First-principles data

## RbErZnTe3 [Cmcm, orthorhombic]
r²SCAN+rVV10 results
mean Bader charge (Rb): 0.80 e
mean Bader charge (Er): 1.80 e
mean Bader charge (Zn): 0.53 e
mean Bader charge (Te): -1.04 e

## CsLiOsCl6 [P312, trigonal]
r²SCAN+rVV10 results
mean Bader charge (Cs): 0.90 e
mean Bader charge (Li): 0.91 e
mean Bader charge (Os): 1.54 e
mean Bader charge (Cl): -0.56 e

## K2FeIrO6 [Fm-3m, cubic]
r²SCAN+U results
mean Bader charge (K): 0.85 e
mean Bader charge (Fe): 1.95 e
mean Bader charge (Ir): 2.43 e
mean Bader charge (O): -1.01 e

## Ga2TeSe2 [I41md]
r²SCAN+rVV10 results
mean Bader charge (Ga): 0.94 e
mean Bader charge (Te): -0.46 e
mean Bader charge (Se): -0.71 e